CaAgSb (space group #62) by r2SCAN meta-GGA → density 5.98 g/cm³, energy above competing phases 7 meV/atom, cohesive energy 3.30 eV/atom
NbI4 (space group #36) by r2SCAN+rVV10 → density 5.49 g/cm³, energy above competing phases -7 meV/atom, cohesive energy 3.06 eV/atom [lab value: density 5.6 g/cm³ (orthorhombic, 298 K)]
Er2Ti2O7 (space group #227) by r2SCAN meta-GGA → density 7.14 g/cm³, energy above competing phases -8 meV/atom [lab value: density 7000 kg/m³]
Sc3Se2S2 (space group C2/m) by r2SCAN+rVV10 → density 4.03 g/cm³, energy above competing phases 2 meV/atom, cohesive energy 5.56 eV/atom, states at Fermi level 0.28 per eV per atom
aragonite-type SrCO3 by r2SCAN meta-GGA → density 3.80 g/cm³, energy above competing phases -455 meV/atom, cohesive energy 6.05 eV/atom [lab value: density 3.73 g/cm³ (strontianite)]
Zr2CN (space group #166) by r2SCAN meta-GGA → density 6.88 g/cm³, energy above competing phases 8 meV/atom, cohesive energy 7.47 eV/atom, states at Fermi level 0.25 per eV per atom
Gd2NiAs2 (space group #194) by GGA-PBEsol → density 8.48 g/cm³, energy above competing phases 5 meV/atom, states at Fermi level 0.25 per eV per atom
Ti2Co6C (space group #225) by r2SCAN meta-GGA → density 8.09 g/cm³, energy above competing phases 110 meV/atom, cohesive energy 5.22 eV/atom, states at Fermi level 0.26 per eV per atom